Calculated properties

Calculations on Ag3Pd3RhO8 (space group P-1) with r²SCAN yield a nearest-neighbour bond length d(Pd–O) of 2.01 Å, a nearest-neighbour bond length d(Rh–O) of 2.03 Å and a nearest-neighbour bond length d(Ag–O) of 2.06 Å.